First-principles data

| Formula | Symmetry | System | Functional | Remark | Result | experiment |
|---|---|---|---|---|---|---|
| lithium tantalum tungsten oxide Li2Ta3WO12 | Cmm2, orthorhombic | - | r2SCAN meta-GGA | the magnetic order is undecided | largest atomic moment 0.08 μB; magnetisation 0.00 T; size of the spin polarisation at Fermi level 8 %; lead of parallel spins over the best other order 1 meV per magnetic atom | - |
| sodium indium vanadium oxide Na3InV2O8 | C2/m, monoclinic | - | r2SCAN meta-GGA | - | volume 13 Å³ per atom | - |
| LaPdGe | P63/mmc | - | r2SCAN meta-GGA | - | density 7.60 g/cm³; energy above competing phases 26 meV/atom; cohesive energy 4.96 eV/atom; states at Fermi level 0.98 per eV per atom | - |
| Ir5SiSb2 | I4/mcm | - | r2SCAN meta-GGA | - | density 15.68 g/cm³; cohesive energy 5.54 eV/atom; states at Fermi level 0.74 per eV per atom | - |
| Ga3InSb4 (strain: +1.2%) | - | - | DFT (PBEsol) | - | energy above the binaries 13.3 meV per atom | - |
| CaBe2P2 | P-3m1 | - | r²SCAN+rVV10 | - | volume 16 Å³ per atom | - |
| LiTiO(PO4) | P-1 | - | DD-r²SCANH | - | theoretical band gap 6.3 eV | - |
| Pd-Cu-Ag compound Pd2CuAg5 | P4/mmm, tetragonal | - | r2SCAN meta-GGA | - | density 10.61 g/cm³; energy above competing phases 25 meV/atom; cohesive energy 3.36 eV/atom; states at Fermi level 0.28 per eV per atom | - |
| Sr in a 10 nm thick Ga20In16N36 layer | - | - | HSE06 with charge correction, with the valence edge from PBE+U shifted to HSE06 | - | level above the valence edge 0.7887 eV | - |
| Dy-Pd-Cd compound Dy5Pd2Cd | I4/mcm, tetragonal | - | r2SCAN meta-GGA | - | energy of formation -0.6 eV per atom | - |
| rock-salt ThN | - | - | DFT (PBE) | - | energy of formation -1.5 eV per atom | formation enthalpy -93.5 kcal/mol, or -2.03 eV/atom (single crystal, 298 K) |
| TmBO3 | C2/c, monoclinic | - | r2SCAN meta-GGA | 4f levels left out | theoretical least direct gap 6.39 eV | - |
| lutetium osmium beryllium carbide LuOs2BeC | Cmcm, orthorhombic | - | r2SCAN meta-GGA | - | energy of formation -0.4 eV per atom | - |
| germanium in the (001) face of silicon at +3 percent strain with the bismuth chemical potential set to Δμ = −0.3 eV | - | - | Our DFT code (r²SCAN) | - | surface energy 0.724 J/m²; distance to a phase boundary 0.58 eV; segregation energy -0.0976 eV | - |
| PdHg2 | P4/mmm | (110) surface | r2SCAN meta-GGA | - | work function 4.0 eV | - |
| ZnTe grown at 770 °C and anion share 0.96 with Li and S doping concentrations of 10^16.3 and 10^20.7 cm⁻³ | - | - | HSE (33% exact exchange) defect energies in mass action | in holes, at the solubility limit | log10 of the doping limit per cm³ 19.44 | - |
| samarium bismuth oxide Sm2Bi4O9 | P2, monoclinic | - | r2SCAN meta-GGA | - | volume 16 Å³ per atom | - |
| ZnTe incorporating 5% MgTe and 10^18 phosphorus atoms per cm³, grown at 500 °C with anion share 0.25 under a hydrogen pressure of 10^−1 bar and subsequently heat-treated at 450 °C | - | - | VASP (PBEsol) | - | log10 of the holes per cm³ 17.84; supersaturation -0.420 eV | - |
| mercury beryllium fluoride Hg2BeF6 | I-42m, tetragonal | - | r²SCAN+rVV10 | - | volume 13 Å³ per atom | - |
| rubidium promethium fluoride RbPmF4 | P4/mmm, tetragonal | - | r2SCAN meta-GGA | - | energy of formation -4.0 eV per atom | - |
| platinum gallium silicide PtGaSi | R-3m, rhombohedral | (01-12) surface | PET-MAD, on a structure that it relaxed and DFT didn't | - | adsorption energy of COOH by a learned potential, which relaxed the structure -0.87 eV; adsorption energy of HCOO by a learned potential, which relaxed the structure -1.57 eV; adsorption energy of COOH less that of HCOO by a learned potential, which relaxed the structure 0.70 eV | - |
| Si: silicon with 1 B and 1 Sb added, and 4 Si removed, structure 1e22b5 | - | - | Our DFT code (PBEsol) | - | energy from the start -1.46 eV | - |
| GaSe with 50% InSe, doped with 10^16.3 cm⁻³ Cd, grown at 575 °C with anion share 0.7 | - | - | Our DFT code (r²SCAN) | - | log10 of the holes per cm³ 16.25; acceptor level 0.0915 eV; log10 of the compensating charge per cm³ 13.42; supersaturation -0.313 eV | - |
| lanthanum rhodium germanide La3Rh4Ge4 | Immm, orthorhombic | - | r2SCAN meta-GGA | - | energy of formation -1.0 eV per atom | - |
| GeTe | R-3m | - | r²SCAN+D4 | - | energy of formation -0.1 eV per atom | GeTe (R3m): formation enthalpy -7.8 kcal/mol (298 K) |
| ordered W0.5Mo0.5O3 | P-1, triclinic | - | r²SCAN+rVV10 | - | energy of formation -2.2 eV per atom | - |
| uranium silicide USi3 | Pm-3m, cubic | (111) surface | r2SCAN meta-GGA | - | work function 3.8 eV | - |
| pre-perovskite PbTiO3 | - | - | HSE06 hybrid DFT | - | theoretical least direct gap 3.45 eV | - |
| Rb3Sb2Cl9 | P-3m1 | - | r²SCAN+rVV10 | - | net moment 0.0 μB per atom | - |
| TbAlCH | R-3m, rhombohedral | (10-14) surface | r2SCAN meta-GGA | - | surface energy 1.4 J/m² | - |
| Ac-Tl-In compound Ac2TlIn | Pm-3m, cubic | (100) surface | r²SCAN+rVV10 | - | surface energy 1.1 J/m² | - |
| AlPO4 with the AFI framework at 370 K and 3 bar | - | - | PBE-D3(BJ) | - | energy above the quartz form 9.24 kJ/mol per T | - |